Simulation summary

According to r2SCAN+SOC, Ga substituting for Hg (site 3 of 4) in MgHg4Te5 [Cm] (1 in 12) (remark: doubtful: it includes the strain energy of another functional's geometry) has a substitution energy of 0.17 eV.
According to DFT-HSE06, orthorhombic Hf6AlInP2 [Amm2, No. 38] has a DOS within ~0.4 eV of EF of 0.493 states/eV per atom and an E_mix (ref. Hf3AlP and Hf3InP, both Cmcm) of -3.868 meV atom⁻¹.